{"compound": "Cu₂ZnBr₄", "space_group": "P4̄2m, #111", "method": "PBEsol", "E_form [eV per atom]": -0.63}
{"compound": "CdSnPAs", "space_group": "I2₁2₁2₁, #24", "system": "under biaxial strain of -2% in the (100) plane", "method": "HSE06", "calculated energy band gap [eV]": 0.77}
{"compound": "Sc₂Y", "space_group": "P6/mmm, #191", "method": "HISS", "calculated energy band gap [eV]": 0.00}
{"compound": "Hf₄CO₃", "space_group": "Pm3̄m, #221", "method": "PBEsol", "remark": "without LO-TO splitting", "highest-frequency Γ mode without LO–TO splitting [cm⁻¹]": 560}
{"compound": "AgNCO", "space_group": "Cmcm", "method": "r²SCAN+D3(BJ)", "softest optical mode frequency at q = 0 (negative if unstable) [cm⁻¹]": 21.45}
{"compound": "LiFeSn₂O₆", "space_group": "R3, #146", "method": "HSE06", "remark": "not the ground state", "lattice constant a [Å]": 5.247, "c [Å]": 13.97, "density ρ [g cm⁻³]": 5.924, "avg. NN distance r_NN [Å]": 2.010, "mean interatomic distance between tin and its 6 nearest neighbouring atoms [Å]": 2.070}
{"compound": "Na₂LaBiS₄", "space_group": "P2/m, #10", "method": "WC", "remark": "doubtful", "average electron effective mass [m_e]": 0.39}
{"compound": "CsRbAuF₆", "space_group": "Cm, #8", "system": "under biaxial strain of +3% in the (010) plane", "method": "r2SCAN", "softest optical mode frequency at q = 0 (negative if unstable) [cm⁻¹]": 49.81}